* Gd2MoO6 (C2/c), (221) surface: r²SCAN surface energy per unit area 0.9 J m⁻²